an interstitial N2 molecule in amorphous In-Ga-Zn oxide (In:Ga:Zn = 2:1:1), Fermi level at the conduction band minimum, against N2 gas; HSE06 (relaxed in HSE06) (remark: a learned potential made the glass; not checked against measurements; without dispersion); standard deviation over sites beside voids of the formation energy (charge 0) 0.69 eV